First-principles data

At the r2SCAN+rVV10 level, BiAg2GeTe4 (I-42m, no. 121) shows an unscreened free-carrier plasma energy ħω_p of 2.51 eV, a smallest principal Drude plasma energy ħω_p of 0.76 eV, a lowest-energy plasmon of 13.51 eV, an interband threshold energy Eib of 0.58 eV, an αs (opaque sample) of 65 % and a visible transmittance T_vis at a film thickness of 10 nm of 47 %.

At the r2SCAN+rVV10 level, AgXe2F10P (I4/mcm, no. 140) shows an EFG tensor eigenvalue Vzz for Ag of 1.98 ×10²¹ V/m², an Ag quadrupolar asymmetry parameter ηQ of 0.02, an EFG tensor eigenvalue Vzz for P of -0.011 ×10²¹ V/m², a P quadrupolar asymmetry parameter ηQ of 0.00, an EFG tensor eigenvalue Vzz for Xe of 236 ×10²¹ V/m² and a Xe quadrupolar asymmetry parameter ηQ of 0.00.